According to DFT (r2SCAN), (111) cleavage through a layer of substitutional Sn on Cu sites in copper [Fm-3m] (4.52 Sn per nm² or 1 per 4 primitive cells of the plane, neutral cell, cut between atomic planes 2.06 Å apart) (remark: not checked against measurements) has a change in unrelaxed cleavage energy per Sn atom with respect to the pristine crystal of -1.22 eV, an ideal cleavage strength (rigid separation) of 16.5 GPa and a relative change in peak traction with respect to the pure crystal of -25.7 %.